[r2SCAN] β-Ga₂O₃ [#12], In–F complex (In_Ga–F_O), charge +1, on the Ga site with 6 O at 1.94 to 2.07 Å and the O site with 3 Ga at 1.84 to 1.94 Å, atom: Ga with 3 O at 1.80 to 1.81 Å and 1 F at 1.93 Å, 1.9 Å from the defect: ground-state q_Bader(Ga) = 1.94 e, change in Ga Bader charge relative to the perfect crystal = 0.03 e